- erbium oxysulfide [P-3m1]: r²SCAN electron effective mass in the ab plane 0.62 m0, electron effective mass along [001] 0.82 m0
- BaCd2Si3O9 [P-1]: r²SCAN 5p-projected electron count per Ba site in the occupied bands 5.9, band center ε_5p − E_VBM of occupied Ba states -10.37 eV, 4d-projected electron count per Cd site in the occupied bands 9.9, band center ε_4d − E_VBM of occupied Cd states -5.91 eV, 3p-projected electron count per Si site in the occupied bands 0.9, band center ε_3p − E_VBM of occupied Si states -4.37 eV
- Nb2SeS3 [P3m1]: r2SCAN+rVV10 net magnetic moment μ 0.3 μB/atom
- Ca2ZrTiO6 [P21/c]: r²SCAN minimum Ti–O interatomic distance 1.97 Å, minimum Zr–O interatomic distance 2.09 Å, minimum Ca–O interatomic distance 2.33 Å
- W2O3(PO4)2 [P2_1/m]: r²SCAN shear modulus of elasticity 46.9 GPa, elastic modulus (E) 113 GPa, Poisson's ratio ν 0.20, mass density 5.21 g cm⁻³, inverse volume compressibility 51.0 GPa, universal anisotropy index (5G_V/G_R + K_V/K_R − 6) 1.6
- K-Au compound K3Au2 [Immm]: r²SCAN resistivity–mean free path product along the worst axis 51.2 ×10⁻¹⁶ Ω m²
- Rb2CaMnF6 (rubidium calcium manganese fluoride) [Fm-3m]: r2SCAN+U local magnetic moment on Mn 4.27 Bohr magnetons
- RbMnFeCl5 (rubidium manganese iron chloride) [C2/c]: r2SCAN+U+rVV10 energy separation to the next valence band of the same spin 0.07 eV